Simulation summary

crystal & case & theory & remark & intensity-weighted mean harmonic frequency [1/cm] \\
\hline
clean Si(111)-2×2 with adatoms & band of the antisymmetric deformation of BH3 bonded to Si (2 modes per cell) at the reacting site after the step B2H6(g) → BH3* + BH3(g) (at an adatom and the nearest rest atom (bare Si and bare Si)), 1.5 nm² cell & rev-vdW-DF2 & the product may have lower forms & 1069 \\